With HSE06, we obtain for a neutral Y interstitial in Y4Bi3 (space group I-43d) (28-atom cell) a density of states N(E) averaged over approximately EF ± 0.4 eV of 0.780 states/eV per atom. With r²SCAN, we obtain for wurtz-stannite Ag2CdSnS4 an E_form of -0.46 eV per atom. Experimentally, Ag2CdSnS4 (phase not stated) has a formation enthalpy of -383.3 kJ/mol, or -0.4966 eV/atom (298 K).